Calculated properties

According to rev-vdW-DF2, a free-standing 2D crystal of orthorhombic AsN (space group Cmc21, orthorhombic) (number of layers: 2) has a valence band maximum below the vacuum level of 5.11 eV.

At the PBE+D3(BJ) level, a free-standing 2D crystal of trigonal Mn2VSbTe5 (space group P3m1, trigonal) (number of layers: 2) (remark: doubtful) shows an E_vac − E_F of 4.98 eV.

At the PET-OMAD-S+D3(BJ) (machine-learned potential) level, a Si-for-Al substitution (SiAl) (site 1 of 5) in trigonal GaAl5Sb6 (space group P3m1, trigonal) (site fraction 1/15) shows a ΔE_sub of 0.68 eV.

At the vdW-DF-cx level, Pb at a substitutional site (PbSi) in β-tin Si (site fraction 1/32) (remark: doubtful: it includes the strain energy of another functional's geometry) shows a ΔE_sub of 1.15 eV.

At the SCAN level, a neutral Li vacancy in NaLiClBr (space group R3m) (28-atom cell) shows a net μ_spin per cell of 1 Bohr magnetons and a maximum spin magnetic moment on a single atom of 0.135 Bohr magnetons.

According to DFT (PBEsol), a neutral Ge vacancy (next to 1 Ge and 3 Sn) in SnSi3Ge4 (space group P3m1) (32-atom cell) has an average outward displacement of the defect's nearest neighbors of -0.417 angstrom and a maximum displacement of a host atom from its unrelaxed position of 0.426 angstrom.

According to optB88-vdW, a Pb-for-Al substitution (PbAl) (next to 4 Al, 5 Ta and 3 Ti) in monoclinic TiTaAl2 (space group C2/m, monoclinic) (site fraction 1/18) has an electronic density of states near the Fermi level (within about 0.4 eV) of 0.568 states/eV per atom.

At the r²SCAN+rVV10 level, the (100) surface of RuNiSi2 (space group Pmn21) (7.5 Å film) (remark: doubtful: it includes the strain energy of another functional's geometry) shows an E_surf of 2.44 J/m².

According to PW91, L10 AgAu has an electronic density of states near the Fermi level (within about 0.4 eV) of 0.278 states/eV per atom.

At the RPBE level, orthorhombic Fe2CoCu(1 1 0) surface (space group Pmmm, orthorhombic) (t_film = 8.0 Å) (remark: doubtful: it includes the strain energy of another functional's geometry) shows an E_surf of 1.67 J/m².

At the DFT-LDA level, monoclinic Na2PS3(1 1 0) surface (space group C2/m, monoclinic) (t_film = 5.6 Å) (remark: doubtful: it includes the strain energy of another functional's geometry) shows an E_surf of 0.28 J/m².

According to TPSS, Ga substituting for Si (site 7 of 7) in GeSi7 (space group R3m) (1 in 28) (remark: doubtful: it includes the strain energy of another functional's geometry) has a ΔE_sub of 0.70 eV.

At the SevenNet-l3i5 (machine-learned potential) level, cubic MgIr2Si (space group Fm-3m, cubic) shows an enthalpy of formation of -0.53 eV atom⁻¹.

At the r²SCAN+rVV10 level, LaPtGe (space group I41md) (remark: doubtful: it includes the strain energy of another functional's geometry) shows an enthalpy of formation of -1.21 eV atom⁻¹.

According to DFT (PBEsol), neutral Ta on the Hf site (TaHf) in rhombohedral HfTaC2 (space group R-3m, rhombohedral) (relative to the pure elements, supercell of 28 atoms) has a ΔE_f of 0.80 eV.

According to DFT (PBE), tetragonal Ag2AlF5 (space group P4/mmm, tetragonal) has an enthalpy of formation of -2.17 eV atom⁻¹.

At the DFT-LDA level, WMoN2 (space group P63/mmc) shows a length of lattice vector a of 2.815 angstrom, a cell parameter along the c axis of 11.35 angstrom, a density of 13.13 g cm⁻³, a mean nearest-neighbour (NN) spacing of 2.145 angstrom and a minimum nearest-neighbour distance of 2.133 angstrom.

At the DFT (PBEsol) level, rhombohedral NiGe(11-20) surface (space group R-3m, rhombohedral) (t_film = 5.6 Å) shows an E_vac − E_F of 4.58 eV.

At the MACE-MPA-0+D3(BJ) (machine-learned potential) level, a neutral native S interstitial (S_i) in trigonal ordered MoS0.5Se1.5 (space group P-3m1, trigonal) (relative to the pure elements, supercell of 36 atoms) shows a ΔE_f of 1.15 eV.

At the LAK level, a free-standing 2D crystal of In3AlGa2S3Se3 (remark: doubtful) shows a valence band maximum below the vacuum level of 6.02 eV.

At the DFT (PBEsol) level, rhombohedral MgS2(11-20) surface (space group R-3m, rhombohedral) (t_film = 9.8 Å) shows an EA of 3.95 eV.

At the DFT (PBE) level, a free-standing 2D crystal of monoclinic SnPtS4 (space group C2/m, monoclinic) (number of layers: 2) shows a valence band maximum below the vacuum level of 6.14 eV.

At the DFT-LDA level, Bi substituting for Ti in a sheet of ZrTiP2Cl2 (1 in 6) (remark: doubtful) shows an EA of 5.71 eV.

According to DFT (PBE), Y2Ga2AlInN6 (space group P1) has a hole effective mass m_h* harmonically averaged over directions of 1.543 m0, a Hill-averaged shear modulus G_H of 55.16 GPa, a VRH-averaged elastic modulus E of 146.5 GPa, a Γ-point frequency of the computational cell's topmost phonon branch of 665.5 cm-1 and an alloy formation enthalpy from the Cc parent compounds YGaAlN3 and YGaInN3 of 15.55 meV per atom.

When undoped BiSBr (Pnma) is measured, the optical gap is 1.96 eV (optical absorption). At the revTPSS level, a Pb-for-Bi substitution (PbBi) in demicheleite-(Br) (BiSBr) (with 25% lead) shows a calculated largest spacing between adjacent energy levels near the Fermi level of 1.732 eV and a calculated E_LUMO − E_HOMO of 0.000 eV.

At the r²SCAN+rVV10 level, orthorhombic Ta2NbSi6 (space group C222, orthorhombic) (remark: doubtful: it includes the strain energy of another functional's geometry) shows an enthalpy of formation of -0.50 eV atom⁻¹.

At the r2SCAN meta-GGA level, a C-for-N substitution (CN) (site 4 of 4) in rhombohedral Hf5Zr2N7 (space group R-3m, rhombohedral) (with 14.3% carbon) shows an electronic density of states near the Fermi level (within about 0.4 eV) of 0.280 states/eV per atom.

According to DFT (PBEsol), an As-for-Ge substitution (AsGe) in monoclinic GeSi6C (space group Pm, monoclinic) (site fraction 1/4) has an electronic density of states near the Fermi level (within about 0.4 eV) of 0.151 states/eV per atom.

According to DFT (PBEsol), neutral Li on the Mg site (LiMg) (site 7 of 7) in orthorhombic LiMg14Sn (space group Amm2, orthorhombic) (supercell of 32 atoms) has an electronic density of states near the Fermi level (within about 0.4 eV) of 0.390 states/eV per atom.

At the DFT (PBEsol) level, cubic LiZn(1 1 0) surface (space group Pm-3m, cubic) (t_film = 4.3 Å) shows an electronic density of states near the Fermi level (within about 0.2 eV) of 0.571 states/eV per atom.

According to DFT (PBE), the (11-20) surface of Li2MgSnGe2 (space group R3m) (4.5 Å film) has a valence band maximum below the vacuum level of 3.90 eV.

According to MS2, A15 V3Sn (space group Pm-3n, cubic) (remark: doubtful) has an electronic density of states near the Fermi level (within about 0.4 eV) of 1.089 states/eV per atom.